Computed values

Ru2B3 (space group P63/mmc), Se substituting for B (6-fold site), 1 in 24
functional: vdW-DF2
average DOS within approximately ±0.4 eV of the Fermi level: 0.320 states/eV per atom

Ca2Zn4AlGe3 (space group P-4m2)
functional: r2SCAN+SOC
average DOS within approximately ±0.4 eV of the Fermi level: 0.176 states/eV per atom

Zr2N (space group I41/amd), (001) surface, 11.9 Å film
functional: MS1
average DOS within approximately ±0.2 eV of the Fermi level: 0.488 states/eV per atom

Rb3K3Cd6AsP5 (space group P31m)
functional: LAK
remark: doubtful: it includes the strain energy of another functional's geometry
ΔHf: -0.49 eV/atom

InAl2P3 (space group P3m1, trigonal), substitutional Ge impurity at the Al site (site 4 of 4), 1 of 16 replaced
functional: WC
remark: doubtful: it includes the strain energy of another functional's geometry
substitutional energy: 1.69 eV

La2Pt2Mg (space group P4/mbm, tetragonal)
functional: LDA
ΔHf: -0.94 eV/atom

LaAlGeO5 (space group C2/c), neutral Al vacancy, 48-atom cell
functional: r²SCAN
computed max. energy gap near EF: 2.680 eV
computed HOMO-LUMO gap: 0.000 eV

TaSnPtS6 (space group Cm, monoclinic), ultrathin sheet, 2-layer-thick film
functional: SOGGA
electron work function: 5.21 eV

La3ScN2O3 (space group Cm, monoclinic)
functional: PBEsol
remark: doubtful: the cell and its end members may not have kept one structure
mixing energy relative to La4N2O3 and Sc4N2O3 in the C2/m structure: 59.11 meV atom⁻¹

MgRh2Ni (space group I-4m2, tetragonal), (100)-oriented surface, 7.5 Å thick film
functional: OFR2
electron work function: 4.39 eV

SrGeP2O8 (space group C2/m), Ga substituting for Ge, 1 in 4
functional: HSE06
remark: doubtful: it includes the strain energy of another functional's geometry
substitutional energy: 2.13 eV

Zr3VS8 (space group R-3m, rhombohedral), ultrathin sheet, 1-layer-thick film
functional: r2SCAN+rVV10
cleavage energy: 0.27 J m⁻²

LiAgHgSnS3Te (space group P1, triclinic)
functional: HSE06
mixing energy relative to Ag2HgSnS3Te and Li2HgSnS3Te in the Cm structure: -2.640 meV atom⁻¹

CaZnGe (space group P63/mmc, hexagonal), substitutional Al impurity at the Zn site, 1 of 8 replaced
functional: LDA
average DOS within approximately ±0.4 eV of the Fermi level: 0.318 states/eV per atom

ordered Mg0.5Hg0.5Se (space group Cm, monoclinic), (010)-oriented surface, 6.4 Å thick film
functional: HSE03
EA: 3.93 eV

MoIrAl (space group Imma, orthorhombic)
functional: PET-OMat-S (machine-learned potential)
ΔHf: -0.39 eV/atom